Simulation summary

Sc2SiTe (R-3m), (10-10)-oriented surface, 4.5 Å thick film | r²SCAN | mean NN distance: 2.702 angstrom | slab thickness between the outermost nuclei: 3.356 angstrom | min. internuclear distance: 2.353 angstrom
Al2Co2Ti (R3m), (11-20)-oriented surface, 6.9 Å thick film | PBEsol | mean NN distance: 2.316 angstrom | slab thickness between the outermost nuclei: 5.986 angstrom | min. internuclear distance: 2.212 angstrom
Ti3Sn (I4/mmm), (100) surface, 6.0 Å film | r²SCAN | mean NN distance: 2.814 angstrom | slab thickness between the outermost nuclei: 4.245 angstrom | min. internuclear distance: 2.773 angstrom
AgCu2Pt (R-3m), (11-20)-oriented surface, 4.1 Å thick film | r²SCAN | mean NN distance: 2.556 angstrom | slab thickness between the outermost nuclei: 2.864 angstrom | min. internuclear distance: 2.367 angstrom
GeNiTa (Pnma), (001)-oriented surface, 10.7 Å thick film | r²SCAN | mean NN distance: 2.450 angstrom | slab thickness between the outermost nuclei: 9.555 angstrom | min. internuclear distance: 2.340 angstrom
NbRh (P2_1/m), (010)-oriented surface, 13.6 Å thick film | r²SCAN | mean NN distance: 2.612 angstrom | slab thickness between the outermost nuclei: 11.41 angstrom | min. internuclear distance: 2.610 angstrom
Nb6Ni7 mu phase, (10-11)-oriented surface, 4.1 Å thick film | r²SCAN | mean NN distance: 2.440 angstrom | slab thickness between the outermost nuclei: 3.238 angstrom | min. internuclear distance: 2.373 angstrom
Al2C4TaTi (C2/m), (010)-oriented surface, 7.7 Å thick film | r²SCAN | mean NN distance: 2.094 angstrom | slab thickness between the outermost nuclei: 6.434 angstrom | min. internuclear distance: 2.032 angstrom
BaGa2Si2 (Cmcm), (100)-oriented surface, 8.5 Å thick film | r²SCAN | mean NN distance: 2.603 angstrom | slab thickness between the outermost nuclei: 6.725 angstrom | min. internuclear distance: 2.371 angstrom
Au3Rh2Y3, thin (10-10)-oriented layer, about 12 Å thick, orientation given in the ordered crystal's axes, with cobalt in place of the outermost rhodium | PBEsol | mean NN distance: 2.705 angstrom | separation of the outermost nuclei along the surface normal: 10.57 angstrom | distance from a substituent to the closest unsubstituted atom of the slab: 2.574 angstrom
ordered Hf0.5Zr0.25Ti0.25Se2 (P2), freestanding sheet, 1L | HSE06+D3 | mean NN distance: 2.608 angstrom | separation of the outermost nuclei along the surface normal: 3.157 angstrom | a: 6.415 angstrom | lattice parameter b: 7.411 angstrom
LiCl (F-43m), (110) surface, 7.7 Å film | HSE06 | mean NN distance: 2.292 angstrom | slab thickness between the outermost nuclei: 5.862 angstrom | min. internuclear distance: 2.262 angstrom
Au2In2Ni3 (R-3m), (0001)-oriented surface, 20.0 Å thick film | r²SCAN | mean NN distance: 2.558 angstrom | slab thickness between the outermost nuclei: 18.50 angstrom | min. internuclear distance: 2.530 angstrom
InLaNi2 (R-3m), (11-20)-oriented surface, 11.1 Å thick film | r²SCAN | mean NN distance: 2.574 angstrom | slab thickness between the outermost nuclei: 9.228 angstrom | min. internuclear distance: 2.491 angstrom
CoFeNi (P4/mmm), (110)-oriented surface, 3.5 Å thick film | r²SCAN | mean NN distance: 2.408 angstrom | slab thickness between the outermost nuclei: 1.917 angstrom | min. internuclear distance: 2.350 angstrom
Al8Ir2Rh, thin (001)-oriented layer, about 11 Å thick, orientation given in the ordered crystal's axes, with gallium in place of the outermost aluminum | PBEsol | mean NN distance: 2.528 angstrom | separation of the outermost nuclei along the surface normal: 9.570 angstrom | distance from a substituent to the closest unsubstituted atom of the slab: 2.509 angstrom
Pd4ScSn2Y (R-3m), (11-20)-oriented surface, 4.6 Å thick film | r²SCAN | mean NN distance: 2.692 angstrom | slab thickness between the outermost nuclei: 2.651 angstrom | min. internuclear distance: 2.586 angstrom
Al5Co (P-3m1), (11-20)-oriented surface, 8.4 Å thick film | PBEsol | mean NN distance: 2.555 angstrom | slab thickness between the outermost nuclei: 6.980 angstrom | min. internuclear distance: 2.299 angstrom
As2Cu4Y (P4_2/mnm), (001)-oriented surface, 9.7 Å thick film | r²SCAN | mean NN distance: 2.479 angstrom | slab thickness between the outermost nuclei: 8.228 angstrom | min. internuclear distance: 2.391 angstrom
Gd2B3C2 (Cmmm), (010) surface, 20.5 Å film | PBEsol | mean NN distance: 1.766 angstrom | slab thickness between the outermost nuclei: 19.35 angstrom | min. internuclear distance: 1.419 angstrom
As2Ga3P (Cmc2_1), (110)-oriented surface, 11.6 Å thick film | HSE06 | mean NN distance: 2.383 angstrom | slab thickness between the outermost nuclei: 11.30 angstrom | min. internuclear distance: 2.298 angstrom
Bi2O6Zn (P-31m), (11-20)-oriented surface, 8.2 Å thick film | HSE06 | mean NN distance: 2.008 angstrom | slab thickness between the outermost nuclei: 7.696 angstrom | min. internuclear distance: 1.897 angstrom
Cl3FK2V (Immm), (010)-oriented surface, 7.3 Å thick film | HSE06 (remark: not the ground state) | mean NN distance: 2.559 angstrom | slab thickness between the outermost nuclei: 5.111 angstrom | min. internuclear distance: 2.080 angstrom
CuFe4Hf5 (P4/mmm), (101)-oriented surface, 9.1 Å thick film | r²SCAN | mean NN distance: 2.577 angstrom | slab thickness between the outermost nuclei: 8.112 angstrom | min. internuclear distance: 2.447 angstrom
MgZrPtPd (F-43m), (110) surface, 13.7 Å film | r²SCAN | mean NN distance: 2.749 angstrom | slab thickness between the outermost nuclei: 11.78 angstrom | min. internuclear distance: 2.654 angstrom
Au2Ag3, (100) film, about 10 Å thick, with Cd for the outermost Ag | PBEsol | mean NN distance: 2.766 angstrom | separation of the outermost nuclei along the surface normal: 7.648 angstrom | distance from a substituent to the closest unsubstituted atom of the slab: 2.747 angstrom
AgBr, thin (110)-oriented layer, t ≈ 14 Å, outermost Ag atoms replaced with Cs | PBEsol | mean NN distance: 2.899 angstrom | separation of the outermost nuclei along the surface normal: 16.91 angstrom | distance from a substituent to the closest unsubstituted atom of the slab: 3.156 angstrom
In6Sn (R-3), (11-20)-oriented surface, 14.0 Å thick film | PBEsol | mean NN distance: 3.175 angstrom | slab thickness between the outermost nuclei: 12.68 angstrom | min. internuclear distance: 3.147 angstrom
CuGaTe2 (P3m1), (11-20)-oriented surface, 6.4 Å thick film | r²SCAN | mean NN distance: 2.544 angstrom | slab thickness between the outermost nuclei: 4.821 angstrom | min. internuclear distance: 2.496 angstrom
SrNiGe3 (I4mm), (100) surface, 4.3 Å film | r²SCAN | mean NN distance: 2.541 angstrom | slab thickness between the outermost nuclei: 2.763 angstrom | min. internuclear distance: 2.335 angstrom
GeZr2 (I4/mcm), (101)-oriented surface, 10.4 Å thick film | r²SCAN | mean NN distance: 2.796 angstrom | slab thickness between the outermost nuclei: 8.849 angstrom | min. internuclear distance: 2.730 angstrom
NiPtZn3 (C2/c), (001)-oriented surface, 6.4 Å thick film | r²SCAN | mean NN distance: 2.548 angstrom | slab thickness between the outermost nuclei: 4.676 angstrom | min. internuclear distance: 2.468 angstrom